Computed values

Compound & System & Method & Remark & Result \\
\hline
amorphous La90Al10 oxide & - & r²SCAN+rVV10 & a learned potential made the glass & ε$_∞$ 4.17; static relative permittivity 26.7 \\
Sc$_2$O$_3$ glass & Ag in an interstitial position (Ag$_{i}$), mean over sites & DFT-HSE06 & this method failed its lab check; a learned potential made the glass & (2+/3+) triple donor level above the valence band 1.47 eV; (2+/3+) triple donor level below the conduction band 4.01 eV; (+/2+) double donor level above the valence band 1.03 eV; (+/2+) double donor level below the conduction band 4.46 eV; (0/+) donor level above the valence band 4.31 eV; (0/+) donor level below the conduction band 1.17 eV \\
Hf$_{11.8}$Ta$_{8.6}$Te$_{11.5}$O$_{68.1}$ glass & - & DFT-r2SCAN & a learned potential made the glass & static relative permittivity 18.577 \\
Sn$_{23.2}$In$_{7.5}$Ga$_{3.2}$Zn$_{1.8}$O$_{64.3}$ glass & - & r²SCAN+rVV10 & a learned potential made the glass & volumetric mass density 6.487 g/cm³; modulus of elasticity 122.524 GPa; mean cationic coordination number ⟨CN⟩ 5.610; mean bond length 2.068 Å; energy of formation from the elements -1.764 eV/atom \\
Zr$_{27.3}$Al$_{7.3}$O$_{65.5}$ glass & - & r²SCAN with HSE06's shift & a learned potential made the glass & calculated Tauc gap energy E$_T$ 5.227 eV; n at 633 nm 2.110 \\
Nb$_{25.1}$La$_{4.8}$O$_{70.1}$ glass & - & r²SCAN with HSE06's shift & a learned potential made the glass & calculated Tauc gap energy E$_T$ 4.248 eV \\
Si$_{21.1}$Al$_{12}$Sr$_{3.3}$O$_{63.6}$ glass & - & r²SCAN+rVV10 & a learned potential made the glass; this method failed its lab check; its conductivities tend to be low & thermal conductivity (Allen-Feldman, 600 K) 1.11 W/m·K \\
Hf$_{18.5}$La$_{17.8}$O$_{63.7}$ glass & - & r²SCAN+rVV10 & a learned potential made the glass & volumetric mass density 7.755 g/cm³; modulus of elasticity 105.022 GPa; mean cationic coordination number ⟨CN⟩ 6.577; mean bond length 2.310 Å; energy of formation from the elements -3.766 eV/atom \\
tin-germanium-antimony-selenium glass (13 at.% Sn, 18 at.% Ge, 6 at.% Sb and 63 at.% Se) & - & r²SCAN+rVV10 & a learned potential made the glass; this method failed its lab check; its conductivities tend to be low & diffuson thermal conductivity (Allen-Feldman) at 300 K 0.157 W/m·K; thermal diffusivity (300 K) 0.119 mm²/s \\
antimony-selenium glass (34 at.% Sb and 66 at.% Se) & - & r²SCAN+rVV10 & a learned potential made the glass & phonon heat capacity C$_v$(500 K) in the harmonic approximation 0.263 kJ/(kg K); phonon heat capacity C$_v$(600 K) in the harmonic approximation 0.264 kJ/(kg K) \\
La$_{23}$Hf$_{14.1}$O$_{62.8}$ glass & - & r²SCAN+rVV10 & a learned potential made the glass & density d 7.29 g/cm³ \\
amorphous Si62Na20Li18 oxide & - & r²SCAN+rVV10 & a learned potential made the glass & phonon heat capacity C$_v$(100 K) in the harmonic approximation 0.330 kJ/(kg K); phonon heat capacity C$_v$(150 K) in the harmonic approximation 0.503 kJ/(kg K); phonon heat capacity C$_v$(200 K) in the harmonic approximation 0.641 kJ/(kg K); phonon heat capacity C$_v$(250 K) in the harmonic approximation 0.753 kJ/(kg K); phonon heat capacity C$_v$(300 K) in the harmonic approximation 0.844 kJ/(kg K); phonon heat capacity C$_v$(400 K) in the harmonic approximation 0.979 kJ/(kg K) \\
Si$_{38.5}$Ca$_{3.3}$O$_{14}$N$_{44.2}$ glass & - & r²SCAN+rVV10 & a learned potential made the glass & Cahill minimum lattice thermal conductivity at 300 K 1.5 W/m·K; κ$_{min}$ (Cahill-Pohl, high-T limit) 2.1 W/m·K; compressional wave velocity 8.91 km s⁻¹; transverse sound velocity 5.17 km s⁻¹ \\
Si$_{35.3}$Al$_{4.4}$O$_{26.5}$N$_{33.8}$ glass & - & r²SCAN+rVV10 & a learned potential made the glass; this method failed its lab check; its conductivities tend to be low & thermal conductivity (Allen-Feldman, 600 K) 1.55 W/m·K \\
amorphous Ta59Ba23Si18 oxide & - & r²SCAN+rVV10 & a learned potential made the glass & phonon heat capacity C$_v$(100 K) in the harmonic approximation 0.146 kJ/(kg K); phonon heat capacity C$_v$(150 K) in the harmonic approximation 0.206 kJ/(kg K); phonon heat capacity C$_v$(200 K) in the harmonic approximation 0.253 kJ/(kg K); phonon heat capacity C$_v$(250 K) in the harmonic approximation 0.288 kJ/(kg K); phonon heat capacity C$_v$(300 K) in the harmonic approximation 0.316 kJ/(kg K); phonon heat capacity C$_v$(400 K) in the harmonic approximation 0.353 kJ/(kg K) \\
amorphous Ga30In29Sn29Zn12 oxide & - & r²SCAN+rVV10 & a learned potential made the glass; this method failed its lab check; its conductivities tend to be low & thermal conductivity (Allen-Feldman, 600 K) 0.937 W/m·K \\